Cd4ZnSeTe4 (Cm) was studied in MS-PBEl (remark: doubtful: it includes the strain energy of another functional's geometry), where its formation enthalpy equals -0.46 eV/atom.
Ga2SbNAs2 (P3m1) was studied in HSE (remark: doubtful: it includes the strain energy of another functional's geometry), where its formation enthalpy equals 0.13 eV/atom.
HgGeTe (P3m1) was studied in DFT-LDA, where its formation enthalpy equals -0.02 eV/atom.
Within SevenNet-0 (machine-learned potential), FePt4PdAs (P4/mmm) is found to have a formation enthalpy of -0.20 eV/atom.
Within MS2, B20 CoSi (P213) (remark: doubtful: it includes the strain energy of another functional's geometry) is found to have a formation enthalpy of -0.46 eV/atom. In experiments on CoSi (P213), the formation enthalpy is -100.8 kJ/mol (298 K).
Within MS0, ZrP2O6F2 (P-3m1) (remark: doubtful: it includes the strain energy of another functional's geometry) is found to have a formation enthalpy of -2.88 eV/atom.
Within r²SCAN, Sc4ZrS (scandium zirconium sulfide) (C2/c) is found to have a formation enthalpy of -0.64 eV/atom.
Ni5Cu3 intermetallic (Cmmm) was studied in r²SCAN, where its formation enthalpy equals 0.06 eV/atom.
WGe2 (I4/mmm) was studied in SCAN+rVV10, where its formation enthalpy equals 0.02 eV/atom.
Within GGA-PBEsol, CeCoNiP2 (cerium cobalt nickel phosphide) (P4/nmm) is found to have a formation enthalpy of -1.14 eV/atom.
Within RPA@r2SCAN, gold monoiodide (Cmcm) (remark: doubtful: it includes the strain energy of another functional's geometry) is found to have a formation enthalpy of -0.12 eV/atom. In the lab, AuI (P42/ncm) shows a formation enthalpy of 0 eV/atom (298 K).
Within r²SCAN, Ba2Pt2Pd2Sb3 (I-4m2) is found to have a formation enthalpy of -0.85 eV/atom.
Within GGA-PBEsol, NbCo2Si (niobium cobalt silicide) (Fm-3m) is found to have a formation enthalpy of -0.42 eV/atom.
Within r2SCAN-L, Sc5GaTe4 (scandium gallium telluride) (I4/m) (remark: doubtful: it includes the strain energy of another functional's geometry) is found to have a formation enthalpy of -1.13 eV/atom.
Nb2NiCo3 intermetallic (R-3m) was studied in MACE-MPA-0 (machine-learned potential), where its formation enthalpy equals -0.17 eV/atom.
Within GGA-PBEsol, Nb2MoRu intermetallic (P4/mmm) is found to have a formation enthalpy of -0.22 eV/atom.